Simulation summary

We ran PBEsol on CrB (Cmcm) (+1.2% shear strain between [100] and [010]) and found that its density of states within about 0.2 eV of the Fermi energy is 0.664 states/eV per atom, its Fermi velocity averaged over the Fermi surface is 3.431 10⁵ m/s, its strain energy E_s is 0.861 meV per atom and its σ_shear is 2.827 GPa.
When TlGaCl5F (P1) is calculated with r²SCAN, the average nearest-neighbor distance for chlorine atoms is 2.388 Å.
When ZrMo5C6 (P4/mmm) is calculated with LDA (remark: doubtful: it includes the strain energy of another functional's geometry), the formation energy from the elements is -0.07 eV per atom.
When Zr2SeS (Imma) is calculated with vdW-DF3-opt1 (remark: doubtful), the E_mix (ref. ZrS and ZrSe, both P4/nmm) is 22.77 meV per atom.
When FrTl2TaO4 (I-42m) is calculated with LDA, the electron band mass is 0.41 mₑ.
When SrRh2As2 (P3221) (lattice fixed to that of SrRh2P2) is calculated with HSE12s, the computed smallest valence-to-conduction band gap at the same k-point is 0.636 eV.
When AlTe (P63/mmc) is calculated with PBEsol+D3(BJ), the density of states within about 0.2 eV of the Fermi energy is 0.277 states/eV per atom and the Fermi velocity averaged over the Fermi surface is 5.496 10⁵ m/s.
We ran r²SCAN+rVV10 on B4N2AsP (Pm) (3 GPa) and found that its computed bandgap energy is 0.00 eV.